At the GGA-PBEsol level, Ba₂Pt₆SiAs [#166] (remark: without LO-TO splitting) shows a highest zone-center phonon frequency of 439 cm⁻¹.

According to PET-MAD-S 1.6 (machine-learned potential), Ta₃Mo₂ [#139] (remark: without LO-TO splitting) has a highest zone-center phonon frequency of 208 cm⁻¹.

At the GGA-PBEsol level, Ti₃In₂ [#166] (remark: without LO-TO splitting) shows a highest zone-center phonon frequency of 235 cm⁻¹.

According to SevenNet-l3i5 (machine-learned potential), V₄SnC₂Se [#187] (remark: without LO-TO splitting) has a highest zone-center phonon frequency of 610 cm⁻¹.